Task: estimate the vdW-DF result for Mg4Pt2InAl intermetallic (P-6m2).
Answer: mean density of states in a window of roughly ±0.4 eV centred on E_F 0.290 states/eV per atom

Q: What does vdW-DF-C09 give for hafnium tungsten ruthenium carbide (HfWRuC) (P-6m2)?
A: The mean density of states in a window of roughly ±0.4 eV centred on E_F is 0.542 states/eV per atom.

Q: What does MS2 give for As on the S site in a sheet of TaS2 (tantalum disulfide) (12.5% As) (remark: doubtful: the cells may differ in a second way, such as a distortion that only some of them made, so their differences needn't come from the stated change)?
A: The mean density of states in a window of roughly ±0.4 eV centred on E_F is 0.618 states/eV per atom.

Task: estimate the r2SCAN meta-GGA result for Co7Ni2Cu (P3m1).
Answer: mean density of states in a window of roughly ±0.4 eV centred on E_F 0.731 states/eV per atom, DOS spin polarization near E_F -63.49 % and maximum atom-resolved spin moment 1.913 μ_B